{"compound": "clean α-Al2O3(0001)", "system": "surface Al atom (bonded to 3 O, and to O of the adsorbate; 0.3 Å above the adsorbate-free surface's top heavy atom) beside intact adsorbed SiMe3(OMe), coverage 0.73 per nm²", "method": "r²SCAN ΔSCF on r²SCAN+rVV10 geometries", "remark": "its lab check passed, but had no case like this; at best metastable, as a reacted form is lower", "Al 2p3/2 CLS relative to the substrate component [eV]": -0.25, "initial-state Al 2p3/2 chemical shift referenced to the substrate signal [eV]": -0.63, "final-state relaxation term in BE(Al 2p3/2) − BE(substrate Al 2p3/2) [eV]": 0.38}